Computed values

Compound & Space group & Case & Functional & Formation energy E$_f$ [eV] \\
\hline
Pb$_2$CsCl$_5$ & Immm, orthorhombic & neutral Cl monovacancy (4-fold site), 32-atom supercell, referenced to the pure elements & GGA-PBEsol & 3.26 \\